InGaZnO4 in a low-density amorphous state at 5.53 g/cm³, O atom (bonded to 3 In and 1 Zn; 3.03 Å from the defect) at an O vacancy (charge +2; the missing O was bonded to 3 In and 1 Ga; nearest metals Ga at 2.1 Å, In at 2.4 Å, In at 2.4 Å, In at 2.6 Å and In at 3.1 Å) / HSE06 on r2SCAN geometries (remark: such values missed their lab check; a learned potential made the glass; the sign means little, as η is near 1) / C_Q(¹⁷O): 1.82 MHz